r²SCAN+U gives monoclinic I1 La1 O4 W1 (space group Pc) an energy of formation of -2.62 eV per atom.

r²SCAN+rVV10 gives monoclinic Bi3 K1 Sn2 Ti9 (space group C2/m) an energy of formation of -0.36 eV per atom.